First-principles data

crystal & space group & method & remark & result \\
\hline
LaRh & P6$_{3}$/mmc & r2SCAN & - & total magnetic moment per atom 0.00 μB/atom \\
Cs$_{3}$SI & Cmcm & diffusion Monte Carlo on cohesion (with LDA's fixed nodes) & - & cohesive energy E$_{coh}$ from diffusion quantum Monte Carlo 2.75 eV atom⁻¹ \\
Fe$_{8}$CoRuRh$_{6}$ (100) surface & Pm-3m & r2SCAN & - & E$_{surf}$ 2.52 J/m² \\
NdCu3Fe4O12 & Im-3 & r2SCAN+U & 4f levels left out & computed E$_{g}$ 1.02 eV \\